| Crystal | Space group | Functional | Least direct gap by G0W0 from r2SCAN [eV] | Excess of the least direct gap over the band gap by G0W0 from r2SCAN [eV] |
|---|---|---|---|---|
| NaKSO4 | P3m1, #156 | G₀W₀@r²SCAN | 9.13 | 0.04 |
| ZrMo2O8 | C2/m | G₀W₀@r²SCAN | 5.00 | 0.20 |